DFT results

In2Al3As2Sb3 (space group Cm) by r2SCAN => formation enthalpy -0.34 eV per atom
NiSn2P3 (space group Cm) by PBEsol => formation enthalpy -0.12 eV per atom
C4Cl6 (space group C2/m) by HSE06+D3(BJ) (remark: doubtful: it includes the strain energy of another functional's geometry) => formation enthalpy 0.10 eV per atom
Cu2TeS (space group Cmc21) by HSE06 (remark: doubtful: it includes the strain energy of another functional's geometry) => formation enthalpy -0.11 eV per atom
cadmium hafnate (space group R-3) by HSE06 (remark: doubtful: it includes the strain energy of another functional's geometry) => formation enthalpy -2.67 eV per atom
Rh5Ru5Cr2 (space group P4mm), P4mm order with 62% unlike pairs by r2SCAN => formation enthalpy 0.10 eV per atom
Al2Ba2P2O (space group I4/mmm) by MACE-MPA-0 (machine-learned potential) => formation enthalpy -1.15 eV per atom
Al2ZnW (space group I-4m2) by PBEsol => formation enthalpy -0.09 eV per atom